Calculated properties

With r2SCAN, we obtain for vacancy-assisted vanadium migration in Al₃Ni₂ in P3̄m1 (Al-site species + V_Al pair, chemical-potential range cut off by elemental precipitation or spontaneous vacancies, stability against other compounds not imposed) (remark: this method missed its lab check; an upper bound; diffusion in real samples may be far faster) a Q with thermal equilibrium vacancies (Ni-rich limit) of 2.83 eV and a Q with thermal equilibrium vacancies (Al-rich limit) of 3.89 eV. Calculations on vacancy-assisted cadmium migration in AlOs in Pm3̄m (Os-site species + V_Os pair, chemical-potential range cut off by elemental precipitation or spontaneous vacancies, stability against other compounds not imposed) with optB86b-vdW on r²SCAN geometries (remark: the same calculation in r2SCAN missed its lab check; an upper bound; diffusion in real samples may be far faster) yield a Q with thermal equilibrium vacancies (Os-rich limit) of 4.06 eV and a Q with thermal equilibrium vacancies (Al-rich limit) of 3.32 eV. With RPBE on r²SCAN geometries, we obtain for vacancy-assisted nickel migration in Ti₂CN in I4₁/amd (ordered alloy, substitutional on the Ti site, paired with a Ti vacancy) (remark: the same calculation in r2SCAN missed its lab check; diffusion in real samples may be far faster) a Q with thermal equilibrium vacancies (relative to bulk Ti) of 8.16 eV. With PBEsol on r²SCAN geometries, we obtain for vacancy-assisted gallium migration in Al₃Nb in I4/mmm (Al-site species + V_Al pair, chemical-potential range cut off by elemental precipitation or spontaneous vacancies, stability against other compounds not imposed) (remark: the same calculation in r2SCAN missed its lab check; diffusion in real samples may be far faster) a Q with thermal equilibrium vacancies (Nb-rich limit) of 2.67 eV and a Q with thermal equilibrium vacancies (Al-rich limit) of 3.24 eV. With RPBE on r²SCAN geometries, we obtain for La migration by the vacancy mechanism in Os in P63/mmc (on Os's site, paired with a vacancy of Os) (remark: the same calculation in r2SCAN missed its lab check on differences between solutes; may not be converged with the cell's size) an activation energy for diffusion including vacancy formation, thermal equilibrium vacancies of 4.37 eV and an activation energy of diffusion at a fixed vacancy concentration of 1.29 eV. Calculations on vacancy-assisted tin migration in IrO₂ in P4₂/mnm (Ir-site species + V_Ir pair, chemical-potential range cut off by elemental precipitation or spontaneous vacancies, stability against other compounds not imposed) with RPBE on r²SCAN geometries (remark: the same calculation in r2SCAN missed its lab check; a structure wasn't relaxed in its final electronic state; diffusion in real samples may be far faster) yield a Q with thermal equilibrium vacancies (Ir-rich limit) of 6.28 eV and a Q with thermal equilibrium vacancies (O-rich limit) of 4.46 eV. With PBEsol on r²SCAN geometries, we obtain for vacancy-assisted osmium migration in AlSc in Pm3̄m (starting pair Os_Sc–V_Sc, lowest pair with Os at Al's site, elemental or spontaneous-vacancy rich limits, no competing compounds) (remark: the same calculation in r2SCAN missed its lab check; diffusion in real samples may be far faster) a Q with thermal equilibrium vacancies (Sc-rich limit) of 2.44 eV and a Q with thermal equilibrium vacancies (Al-rich limit) of 1.51 eV. With PBEsol on r²SCAN geometries, we obtain for Cd migration by the vacancy mechanism in TiAlN2 in I41/amd (an ordered alloy, on N's site, paired with a vacancy of N) (remark: the same calculation in r2SCAN missed its lab check; diffusion in real samples may be far faster) a Q with thermal equilibrium vacancies (relative to N₂) of 6.14 eV. With PBEsol on r²SCAN geometries, we obtain for vacancy-assisted rhodium migration in TiSi₂ in Fddd (Rh substituting for Si with an Si vacancy as the initial state, lowest-energy complex placing Rh on an Ti site, a < b < c setting, rich conditions bounded by elemental references or zero vacancy formation energy, no competing phases considered) (remark: the same calculation in r2SCAN missed its lab check; diffusion in real samples may be far faster) a Q with thermal equilibrium vacancies (Ti-rich limit) of 2.14 eV and a Q with thermal equilibrium vacancies (Si-rich limit) of 3.14 eV. Calculations on Y migration by the vacancy mechanism in Ru2Al3 in I4/mmm (on Ru's site, paired with a vacancy of Ru, rich limits set by the pure elements or spontaneous vacancies, ignoring other compounds) with optB86b-vdW on r²SCAN geometries (remark: the same calculation in r2SCAN missed its lab check; an upper bound; diffusion in real samples may be far faster) yield a Q with thermal equilibrium vacancies (Ru-rich limit) of 4.71 eV and a Q with thermal equilibrium vacancies (Al-rich limit) of 3.04 eV. Calculations on vacancy-assisted beryllium migration in AlV₂C in P6₃/mmc (replacing aluminum, with an aluminum-site vacancy as its partner) with r2SCAN (remark: this method missed its lab check; diffusion in real samples may be far faster) yield a Q with thermal equilibrium vacancies (relative to bulk Al) of 3.93 eV. Calculations on vacancy-assisted hafnium migration in Nb₂N in P3̄1m (Nb-site species + V_Nb pair, chemical-potential range cut off by elemental precipitation or spontaneous vacancies, stability against other compounds not imposed) with optB86b-vdW on r²SCAN geometries (remark: the same calculation in r2SCAN missed its lab check; diffusion in real samples may be far faster) yield a Q with thermal equilibrium vacancies (Nb-rich limit) of 6.18 eV and a Q with thermal equilibrium vacancies (N-rich limit) of 4.61 eV. With optB86b-vdW on r²SCAN geometries, we obtain for vacancy-assisted gold migration in MoP in P6̄m2 (P-site species + V_P pair, chemical-potential range cut off by elemental precipitation or spontaneous vacancies, stability against other compounds not imposed) (remark: the same calculation in r2SCAN missed its lab check; diffusion in real samples may be far faster) a Q with thermal equilibrium vacancies (Mo-rich limit) of 3.43 eV and a Q with thermal equilibrium vacancies (P-rich limit) of 4.80 eV. With optB86b-vdW on r²SCAN geometries, we obtain for vacancy-assisted osmium migration in VN in P6̄m2 (N-site species + V_N pair, chemical-potential range cut off by elemental precipitation or spontaneous vacancies, stability against other compounds not imposed) (remark: the same calculation in r2SCAN missed its lab check; diffusion in real samples may be far faster) a Q with thermal equilibrium vacancies (V-rich limit) of 3.03 eV and a Q with thermal equilibrium vacancies (N-rich limit) of 5.77 eV. With PBEsol on r²SCAN geometries, we obtain for vacancy-assisted beryllium migration in Ni₃Si in Pm3̄m (Ni-site species + V_Ni pair, chemical-potential range cut off by elemental precipitation or spontaneous vacancies, stability against other compounds not imposed) (remark: the same calculation in r2SCAN missed its lab check; an upper bound; diffusion in real samples may be far faster) a Q with thermal equilibrium vacancies (Ni-rich limit) of 2.74 eV and a Q with thermal equilibrium vacancies (Si-rich limit) of 2.03 eV. Calculations on vacancy-assisted calcium migration in AlRh in Pm3̄m (Rh-site species + V_Rh pair, chemical-potential range cut off by elemental precipitation or spontaneous vacancies, stability against other compounds not imposed) with r2SCAN (remark: this method missed its lab check; may not be converged with the cell's size; an upper bound; diffusion in real samples may be far faster) yield a Q with thermal equilibrium vacancies (Rh-rich limit) of 5.16 eV and a Q with thermal equilibrium vacancies (Al-rich limit) of 3.37 eV.